DFT results

C2InTa4 (Cmcm, No. 63) / r2SCAN / bulk elastic modulus 224 GPa
Ca3Pd2Cu (Pnma) / r2SCAN / bulk elastic modulus 46 GPa